Q: What does HSE12s give for ZnPd$_2$Fe [P4/mmm]?
A: The magnetization M is 0.92 μB/atom.

Task: estimate the vdW-DF-C09 result for a (100)-oriented PtRh$_2$Fe surface [I-4m2] (5.7 Å film).
Answer: magnetization M 1.05 μB/atom

Task: estimate the TASK result for a (110)-oriented Al$_4$Mn surface [I4/m] (13.2 Å film).
Answer: magnetization M 0.63 μB/atom

Q: What does r²SCAN give for the (110) surface of TiAu3Zn2 [P4/mmm] (10.8 Å film)?
A: The magnetization M is 0.21 μB/atom.

Task: estimate the PBEsol+SOC result for a (001)-oriented slab of cerous sulfide (Ce$_2$S$_3$) (about 8 Å thick, with Te for the outermost S).
Answer: magnetization M 0.34 μB/atom

Q: What does MS-B86bl give for Ni$_5$Pt$_2$Fe$_2$ [C2/m]?
A: The magnetization M is 1.13 μB/atom.

Task: estimate the r²SCAN result for FeSrBa$_2$O$_6$ [I4/m] (remark: doubtful).
Answer: magnetization M 0.40 μB/atom

Q: What does HSEsol give for a (001)-oriented alpha-PbCl2-type manganous fluoride surface (10.3 Å film) (remark: not the ground state)?
A: The magnetization M is 1.67 μB/atom.